Computed values

Ru(0001) at a terrace loading of 6.0 Cl/nm², etch step *RuCl3 + *Cl → RuCl4(g) (the Ru is an adatom, and takes Cl from the terrace), 1.01 nm² slab cell
functional: r²SCAN+rVV10
Ru-Cl separation at the saddle point (bond formed in the reaction): 3.05 angstrom
r‡(Ru-Cl), shorter of two cleaved bonds: 2.37 angstrom
Ru-Cl interatomic distance at the saddle point, longer of two bonds the reaction breaks: 2.48 angstrom
ν_imag of the transition state (lower bound): 21 cm⁻¹